Calculated properties

Formula & System & Theory & Remark & ΔE$_{seg}$, most stable site, referenced to the like site in bulk RuAl (negative for binding) [eV] \\
\hline
Σ7(321)[-111] symmetric tilt GB of CsCl-type RuAl with Si replacing Al & solute coverage of 1.0 nm⁻² & r2SCAN & not checked against measurements & -0.24 \\